Computed values

Pb2AuNpO8 (C2/m) by r²SCAN => E_form -1.46 eV per atom
ordered Ga0.25Al0.75N (P-43m, no. 215) by r²SCAN => N 2p orbital occupancy per atom 4.5, normalized first moment of the occupied N 2p projected density of states about the VBM -2.24 eV
PbRbCs2F6 (R-3m, no. 166) by r²SCAN => Pb 6p orbital occupancy per atom 0.7, normalized first moment of the occupied Pb 6p projected density of states about the VBM -4.14 eV, F 2p orbital occupancy per atom 5.7, normalized first moment of the occupied F 2p projected density of states about the VBM -3.05 eV
Cr2Sr2O7 (P-1, no. 2) by r2SCAN+U => average electron effective mass 16.00 m_0
Zn4Au4Cu (I4/mmm, no. 139) by r²SCAN => R(450 nm) 63 %, R(550 nm) 74 %, R(633 nm) 78 %, R(650 nm) 79 %
Ga6AgLa (P4/mmm, no. 123) by r²SCAN => wavelength of the dip in R(λ) 600 nm, reflectivity at the dip 57 %
RuMg2La3O9 (P21/c, no. 14) by r²SCAN => valence-band hole effective mass at an angle of 5° to a 8.2 m_0, effective hole mass along a direction tilted 5° from the normal to the a–b plane 34 m_0
VRhAu (Cmcm) by r²SCAN => density of states at the Fermi level with spin-orbit coupling 0.60 per eV per atom
Ni5Fe (C2/m, no. 12) by r²SCAN => Fe 3d partial density of states at the Fermi level per eV per Fe atom 0.49, Ni 3d partial density of states at the Fermi level per eV per Ni atom 0.84
CoCd2BaF8 (P2/m, no. 10) by r2SCAN+U shifted to the HSE06 gap => real part of the refractive index at 589 nm with the electric field 17° off the a axis 1.56, refractive index at 589 nm at 18° to the c axis 1.57, refractive index for 589 nm light polarised parallel to the b-axis 1.59
Cu2Ni4Sr3P6 (Immm, no. 71) by r²SCAN => 400–700 nm absorption cross section per volume of a sphere in water in the small-particle limit 27 μm²/μm³, 700–1350 nm absorption cross section per volume of a sphere in water in the small-particle limit 10 μm²/μm³
BeFr3H5 (I4/mcm, no. 140) by r2SCAN shifted to the HSE06 gap => n(E ⊥ c) at 589 nm 1.83, n_c(589 nm) 1.85